{"compound": "YRhGa", "space_group": "Pnma, orthorhombic", "system": "r2SCAN structure, axes b < a < c", "method": "r²SCAN + Boltzmann transport with a constant mean free path", "remark": "not checked against measurements", "[ρ(B) − ρ(0)]/ρ(0) (orbital, B ⊥ J, mean of three axes, Bλ = 100 T nm) [%]": 3.2, "[ρ(B) − ρ(0)]/ρ(0) (orbital, B ⊥ J, mean of three axes, Bλ = 1000 T nm) [%]": 62, "orbital contribution to the longitudinal magnetoresistance at Bλ = 100 T nm, averaged over x, y and z [%]": 1.7, "orbital contribution to the longitudinal magnetoresistance at Bλ = 1000 T nm, averaged over x, y and z [%]": 29}
{"compound": "Fe3C-type Pd3Si", "system": "r2SCAN structure, axes c < a < b", "method": "PBEsol + Boltzmann transport with a constant mean free path", "remark": "not checked against measurements", "[ρ(B) − ρ(0)]/ρ(0) (orbital, B ⊥ J, mean of three axes, Bλ = 100 T nm) [%]": 3.0, "[ρ(B) − ρ(0)]/ρ(0) (orbital, B ⊥ J, mean of three axes, Bλ = 1000 T nm) [%]": 79, "orbital contribution to the longitudinal magnetoresistance at Bλ = 100 T nm, averaged over x, y and z [%]": 1.7, "orbital contribution to the longitudinal magnetoresistance at Bλ = 1000 T nm, averaged over x, y and z [%]": 28}
{"compound": "Y6Pt13Ga4", "space_group": "Im-3m", "system": "r2SCAN structure", "method": "r²SCAN + Boltzmann transport with a constant mean free path", "remark": "not checked against measurements", "[ρ(B) − ρ(0)]/ρ(0) (orbital, B ⊥ J, mean of three axes, Bλ = 100 T nm) [%]": 3.1, "[ρ(B) − ρ(0)]/ρ(0) (orbital, B ⊥ J, mean of three axes, Bλ = 1000 T nm) [%]": 63, "orbital contribution to the longitudinal magnetoresistance at Bλ = 100 T nm, averaged over x, y and z [%]": 1.4, "orbital contribution to the longitudinal magnetoresistance at Bλ = 1000 T nm, averaged over x, y and z [%]": 24}
{"compound": "CuNbTe2", "space_group": "P21/m", "system": "r2SCAN structure, axes b < a < c", "method": "HSE06 + Boltzmann transport with a constant mean free path", "remark": "not checked against measurements", "[ρ(B) − ρ(0)]/ρ(0) (orbital, B ⊥ J, mean of three axes, Bλ = 100 T nm) [%]": 2.0, "[ρ(B) − ρ(0)]/ρ(0) (orbital, B ⊥ J, mean of three axes, Bλ = 1000 T nm) [%]": 58, "orbital contribution to the longitudinal magnetoresistance at Bλ = 100 T nm, averaged over x, y and z [%]": 1.1, "orbital contribution to the longitudinal magnetoresistance at Bλ = 1000 T nm, averaged over x, y and z [%]": 25}
{"compound": "Li4Sr3Sb4", "space_group": "Immm", "system": "r2SCAN structure, axes a < b < c", "method": "LAK + Boltzmann transport with a constant mean free path", "remark": "not checked against measurements; without dispersion, so weakly bound layers or chains may lie too far apart; its Fermi surface is small, so slight doping could change this greatly", "[ρ(B) − ρ(0)]/ρ(0) (orbital, B ⊥ J, mean of three axes, Bλ = 100 T nm) [%]": 2.3, "[ρ(B) − ρ(0)]/ρ(0) (orbital, B ⊥ J, mean of three axes, Bλ = 1000 T nm) [%]": 120, "orbital contribution to the longitudinal magnetoresistance at Bλ = 100 T nm, averaged over x, y and z [%]": 0.29, "orbital contribution to the longitudinal magnetoresistance at Bλ = 1000 T nm, averaged over x, y and z [%]": 2.1}
{"compound": "YRh2Si", "space_group": "P63/mmc", "system": "r2SCAN structure", "method": "PBEsol + Boltzmann transport with a constant mean free path", "remark": "not checked against measurements", "[ρ(B) − ρ(0)]/ρ(0) (orbital, B ⊥ J, mean of three axes, Bλ = 100 T nm) [%]": 6.3, "[ρ(B) − ρ(0)]/ρ(0) (orbital, B ⊥ J, mean of three axes, Bλ = 1000 T nm) [%]": 93, "orbital contribution to the longitudinal magnetoresistance at Bλ = 100 T nm, averaged over x, y and z [%]": 3.0, "orbital contribution to the longitudinal magnetoresistance at Bλ = 1000 T nm, averaged over x, y and z [%]": 31}
{"compound": "CaAu2", "space_group": "Imma", "system": "r2SCAN structure, axes a < b < c", "method": "LAK + Boltzmann transport with a constant mean free path", "remark": "not checked against measurements", "[ρ(B) − ρ(0)]/ρ(0) (orbital, B ⊥ J, mean of three axes, Bλ = 100 T nm) [%]": 2.5, "[ρ(B) − ρ(0)]/ρ(0) (orbital, B ⊥ J, mean of three axes, Bλ = 1000 T nm) [%]": 48, "orbital contribution to the longitudinal magnetoresistance at Bλ = 100 T nm, averaged over x, y and z [%]": 1.3, "orbital contribution to the longitudinal magnetoresistance at Bλ = 1000 T nm, averaged over x, y and z [%]": 20}
{"compound": "Zr5CuSn3", "space_group": "P63/mcm, hexagonal", "system": "r2SCAN structure", "method": "r²SCAN + Boltzmann transport with a constant mean free path", "remark": "not checked against measurements", "[ρ(B) − ρ(0)]/ρ(0) (orbital, B ⊥ J, mean of three axes, Bλ = 100 T nm) [%]": 3.7, "[ρ(B) − ρ(0)]/ρ(0) (orbital, B ⊥ J, mean of three axes, Bλ = 1000 T nm) [%]": 62, "orbital contribution to the longitudinal magnetoresistance at Bλ = 100 T nm, averaged over x, y and z [%]": 1.8, "orbital contribution to the longitudinal magnetoresistance at Bλ = 1000 T nm, averaged over x, y and z [%]": 26}
{"compound": "ZrCd", "space_group": "P4/nmm", "system": "r2SCAN structure", "method": "r²SCAN + Boltzmann transport with a constant mean free path", "remark": "not checked against measurements", "[ρ(B) − ρ(0)]/ρ(0) (orbital, B ⊥ J, mean of three axes, Bλ = 100 T nm) [%]": 1.2, "[ρ(B) − ρ(0)]/ρ(0) (orbital, B ⊥ J, mean of three axes, Bλ = 1000 T nm) [%]": 45, "orbital contribution to the longitudinal magnetoresistance at Bλ = 100 T nm, averaged over x, y and z [%]": 0.66, "orbital contribution to the longitudinal magnetoresistance at Bλ = 1000 T nm, averaged over x, y and z [%]": 18}
{"compound": "A15 Mo3Si", "space_group": "Pm-3n", "system": "r2SCAN structure", "method": "PBEsol + Boltzmann transport with a constant mean free path", "remark": "not checked against measurements", "[ρ(B) − ρ(0)]/ρ(0) (orbital, B ⊥ J, mean of three axes, Bλ = 100 T nm) [%]": 1.6, "[ρ(B) − ρ(0)]/ρ(0) (orbital, B ⊥ J, mean of three axes, Bλ = 1000 T nm) [%]": 35, "orbital contribution to the longitudinal magnetoresistance at Bλ = 100 T nm, averaged over x, y and z [%]": 0.24, "orbital contribution to the longitudinal magnetoresistance at Bλ = 1000 T nm, averaged over x, y and z [%]": 3.0}
{"compound": "HfBi2", "space_group": "Pnnm, orthorhombic", "system": "r2SCAN structure, axes c < a < b", "method": "r²SCAN + Boltzmann transport with a constant mean free path", "remark": "not checked against measurements; without dispersion, so weakly bound layers or chains may lie too far apart", "[ρ(B) − ρ(0)]/ρ(0) (orbital, B ⊥ J, mean of three axes, Bλ = 100 T nm) [%]": 5.6, "[ρ(B) − ρ(0)]/ρ(0) (orbital, B ⊥ J, mean of three axes, Bλ = 1000 T nm) [%]": 130, "orbital contribution to the longitudinal magnetoresistance at Bλ = 100 T nm, averaged over x, y and z [%]": 1.5, "orbital contribution to the longitudinal magnetoresistance at Bλ = 1000 T nm, averaged over x, y and z [%]": 13}
{"compound": "SrAuCd", "space_group": "Pnma, orthorhombic", "system": "r2SCAN structure, axes b < a < c", "method": "LAK + Boltzmann transport with a constant mean free path", "remark": "not checked against measurements", "[ρ(B) − ρ(0)]/ρ(0) (orbital, B ⊥ J, mean of three axes, Bλ = 100 T nm) [%]": 2.6, "[ρ(B) − ρ(0)]/ρ(0) (orbital, B ⊥ J, mean of three axes, Bλ = 1000 T nm) [%]": 53, "orbital contribution to the longitudinal magnetoresistance at Bλ = 100 T nm, averaged over x, y and z [%]": 1.2, "orbital contribution to the longitudinal magnetoresistance at Bλ = 1000 T nm, averaged over x, y and z [%]": 20}
{"compound": "NiBi2", "space_group": "C2/m", "system": "r2SCAN structure, axes b < c < a", "method": "PBEsol + Boltzmann transport with a constant mean free path", "remark": "not checked against measurements", "[ρ(B) − ρ(0)]/ρ(0) (orbital, B ⊥ J, mean of three axes, Bλ = 100 T nm) [%]": 2.2, "[ρ(B) − ρ(0)]/ρ(0) (orbital, B ⊥ J, mean of three axes, Bλ = 1000 T nm) [%]": 60, "orbital contribution to the longitudinal magnetoresistance at Bλ = 100 T nm, averaged over x, y and z [%]": 1.1, "orbital contribution to the longitudinal magnetoresistance at Bλ = 1000 T nm, averaged over x, y and z [%]": 27}
{"compound": "HfNi4P2", "space_group": "P42/mnm", "system": "r2SCAN structure", "method": "PBEsol + Boltzmann transport with a constant mean free path", "remark": "not checked against measurements", "[ρ(B) − ρ(0)]/ρ(0) (orbital, B ⊥ J, mean of three axes, Bλ = 100 T nm) [%]": 1.8, "[ρ(B) − ρ(0)]/ρ(0) (orbital, B ⊥ J, mean of three axes, Bλ = 1000 T nm) [%]": 43, "orbital contribution to the longitudinal magnetoresistance at Bλ = 100 T nm, averaged over x, y and z [%]": 0.63, "orbital contribution to the longitudinal magnetoresistance at Bλ = 1000 T nm, averaged over x, y and z [%]": 13}
{"compound": "Ni3Sn2", "space_group": "Pnma", "system": "r2SCAN structure, axes b < a < c", "method": "HSE06 + Boltzmann transport with a constant mean free path", "remark": "not checked against measurements", "[ρ(B) − ρ(0)]/ρ(0) (orbital, B ⊥ J, mean of three axes, Bλ = 100 T nm) [%]": 4.6, "[ρ(B) − ρ(0)]/ρ(0) (orbital, B ⊥ J, mean of three axes, Bλ = 1000 T nm) [%]": 90, "orbital contribution to the longitudinal magnetoresistance at Bλ = 100 T nm, averaged over x, y and z [%]": 2.6, "orbital contribution to the longitudinal magnetoresistance at Bλ = 1000 T nm, averaged over x, y and z [%]": 37}
{"compound": "Hf2CoP", "space_group": "P21/m, monoclinic", "system": "r2SCAN structure, axes b < a < c", "method": "PBEsol + Boltzmann transport with a constant mean free path", "remark": "not checked against measurements", "[ρ(B) − ρ(0)]/ρ(0) (orbital, B ⊥ J, mean of three axes, Bλ = 100 T nm) [%]": 0.91, "[ρ(B) − ρ(0)]/ρ(0) (orbital, B ⊥ J, mean of three axes, Bλ = 1000 T nm) [%]": 25, "orbital contribution to the longitudinal magnetoresistance at Bλ = 100 T nm, averaged over x, y and z [%]": 0.44, "orbital contribution to the longitudinal magnetoresistance at Bλ = 1000 T nm, averaged over x, y and z [%]": 11}